compound  system  theory  remark  initial-state part of the Si 2p3/2 shift (relative to the substrate's own line) [eV]
pristine (0001) facet of β-phase Si3N4  Si atom (bonded to 4 Cl, and to N of the surface) of intact adsorbed SiCl4, 0.67 nm⁻² coverage  r²SCAN ΔSCF on r²SCAN+rVV10 geometries  its lab check passed, but had no case like this; the surface is metastable, as it has a lower form; at best metastable, as a reacted form is lower  3.58